DFT results

r²SCANh run on monoclinic W11Zn12TeO48 (C2) finished: calculated band gap E_g = 4.18 eV
a search for surface states (r²SCAN) run on BaCuScS3 (Cmcm) finished: calculated energy depth to which empty surface states extend into the bandgap = 0.00 eV, calculated energy by which filled surface states extend into the bandgap = 0.00 eV, calculated energy range of the band gap covered by surface states = 0.00 eV